Computed values

According to RPBE, neutral interstitial C in orthorhombic carborundum (Imm2) (under -3% of biaxial strain in the (110) plane, 32-atom cell) (remark: doubtful: the moment doesn't fit the electron count, so bands are partly filled on this k-mesh) has a calculated largest E_g near the Fermi energy of 0.605 eV and a calculated highest occupied to lowest unoccupied eigenvalue gap of 0.000 eV. Experimentally, undoped SiC (6H, P63mc) has a band gap of 3.03 eV.

At the WC level, the hcp elemental silver (10-10) surface (9.9 Å film) shows an electronic density of states near the Fermi level (within about 0.2 eV) of 0.289 states/eV per atom.

At the rev-vdW-DF2 level, monoclinic TaSnS4 (P2/m) shows a ΔE_f of -0.80 eV per atom.

At the WC level, the (100) surface of Mo2AsP (Pmn21) (9.8 Å film) shows an electronic density of states near the Fermi level (within about 0.2 eV) of 0.629 states/eV per atom.

According to HSE06@PBE, moganite (silicon dioxide) (C2/c) has a calculated VBM–CBM gap of 7.65 eV. When SiO2 (amorphous, fused silica) is measured, the band gap is 8.9 eV.

At the optB88-vdW level, monoclinic Ti5CP4 (C2/m) shows an electronic density of states near the Fermi level (within about 0.4 eV) of 0.569 states/eV per atom.

According to DFT-LDA, the (11-20) surface of Ni2AsBi (P-6m2) (7.6 Å film) (remark: doubtful: it includes the strain energy of another functional's geometry) has a specific surface energy of 1.05 J m⁻².

At the GGA-PBE level, Cl incorporated on the O sublattice (site 4 of 4) in orthorhombic Ba2SrHf3O9 (Cmmm) (1 in 18) shows a unit cell dimension a of 6.041 Å, a length of lattice vector b of 18.05 Å, a lattice parameter c of 4.193 Å, an average bond length at the dopant site (2 nearest neighbors) of 2.515 Å and an atomic volume change ΔΩ/Ω_0 of 3.677 %.

At the GGA-PBE level, monoclinic VW2Ge3Si3 (Cm) shows an electronic density of states near the Fermi level (within about 0.4 eV) of 0.290 states/eV per atom.

According to r²SCAN, the tetragonal CuBiOTe (100) surface (P4/nmm) (4.1 Å film) has an ionization potential of 3.85 eV.

According to GGA-PBEsol, Sn incorporated on the Ga sublattice in trigonal copper gallium selenide (P3m1) (1 in 9) has an electronic density of states near the Fermi level (within about 0.4 eV) of 0.161 states/eV per atom.

According to GGA-PBE, tetragonal BaSrHf2O6 (I-42m) (remark: doubtful: it includes the strain energy of another functional's geometry) has a ΔE_f of -3.42 eV per atom.

According to rev-vdW-DF2, Bi substituting for Mg (site 1 of 2) in Mg3H4O5 (P-3m1) (1 in 12) has a calculated largest E_g near the Fermi energy of 1.940 eV and a calculated highest occupied to lowest unoccupied eigenvalue gap of 0.000 eV.

At the r²SCAN level, a neutral Cd vacancy in wurtzite cadmium(II) oxide (36-atom cell) shows a calculated largest E_g near the Fermi energy of 0.250 eV and a calculated highest occupied to lowest unoccupied eigenvalue gap of 0.000 eV. When undoped CdO (phase not stated) is measured, the band gap is 0.84 eV (indirect).

At the r²SCAN level, trigonal Ga5AlSb6 (P3m1) shows a unit cell dimension a of 4.342 Å and a lattice parameter c of 21.27 Å.

At the DFT-LDA level, Pb incorporated on the In sublattice (next to 3 As and 1 P) in monoclinic In2Al2PAs3 (Pm) (25% Pb) shows a unit cell dimension a of 5.809 Å, a length of lattice vector b of 4.080 Å, a lattice parameter c of 8.310 Å, an average bond length at the dopant site (4 nearest neighbors) of 2.745 Å and an atomic volume change ΔΩ/Ω_0 of 2.554 %.

At the GGA-PBEsol level, a neutral C vacancy (site 3 of 6) in monoclinic TiTaNbC3 (Pm) (24-atom cell, from the pure elements) shows a formation energy E_f of 0.60 eV.

According to r²SCAN, the (010) surface of TaNb2C3 (Immm) (4.5 Å film) (remark: doubtful: it includes the strain energy of another functional's geometry) has a specific surface energy of 1.71 J m⁻².

According to PET-OMat-S (machine-learned potential), orthorhombic CoMnP2 (Pmn21) has a min. optical phonon freq. at Γ (imag. as negative) of 163.8 1/cm.

At the PBE+D3(BJ) level, Sb incorporated on the Te sublattice in monoclinic Pt2SSe2Te (Pm) (1 in 4) shows an electronic density of states near the Fermi level (within about 0.4 eV) of 0.281 states/eV per atom.

At the HSE level, the hexagonal CaCdAsBr (11-20) surface (P-6m2) (9.6 Å film) shows a calculated VBM–CBM gap of 2.18 eV.

At the PBE+D3 level, a neutral Al vacancy (3-fold site) in La3Al3N2O6 (Cm) (28-atom cell, from the pure elements) (remark: doubtful: it includes the strain energy of another functional's geometry) shows a formation energy E_f of 8.14 eV.

At the HSE06@PBE level, a freestanding sheet of monoclinic Bi5SbTe9 (Cm) (1 layer) shows a calculated VBM–CBM gap of 1.42 eV.

At the GGA-PBE level, rhombohedral Ni6Al5In4 (R3) shows an electronic density of states near the Fermi level (within about 0.4 eV) of 0.316 states/eV per atom and a ΔH_mix relative to Ni2In3 (P-3m1) and Ni2Al3 (P-3m1) of 49.09 meV atom⁻¹.

According to PET-OMAD-S (machine-learned potential), the (010) surface of CaLaCu4Ge4 (C2/m) (4.2 Å film) has a specific surface energy of 1.18 J m⁻².

According to r²SCAN, the tetragonal AgNiAl (110) surface (I4mm) (10.6 Å film) (remark: doubtful: it includes the strain energy of another functional's geometry) has a specific surface energy of 1.44 J m⁻².

According to GGA-PBEsol, a film with its surfaces parallel to the (100) planes of ThAgPO (about 8 Å thick (on the ordered crystal's own axes), with Zr for the outermost Th) has a ⟨d_NN⟩ of 2.324 Å, a thickness d from the bottommost to the topmost atom of 5.934 Å and a shortest interatomic distance between a substituted site and the remainder of the film of 1.938 Å.

According to PW91, the monoclinic ordered AlP0.75As0.25 (010) surface (Cm) (5.9 Å film) has an EA of 4.99 eV.

According to DFT-LDA, a neutral Ga vacancy (site 2 of 2) in tetragonal ordered In0.25Ga0.75As (P-4m2) (32-atom cell) has a mean radial shift ⟨Δr⟩ of the defect's first neighbours (negative if inward) of -0.285 Å and a maximum displacement of a host atom from its unrelaxed position of 0.297 Å.

At the PBE+D3(BJ) level, the hexagonal InGaO3 (10-10) surface (P63/mmc) (11.5 Å film) shows an EA of 4.82 eV.

At the HSE06@PBE level, a sheet of ZnCl2 (R-3m) (4 layers) shows an ionization potential of 8.87 eV.

At the HSE level, Sb incorporated on the Te sublattice (site 2 of 2) in orthorhombic Mg2Hg2SeTe3 (Pmm2) (16.7% Sb) (remark: doubtful) shows a total spin moment per cell of 0.497 Bohr magnetons and a largest atomic spin magnetic moment of 0.107 Bohr magnetons.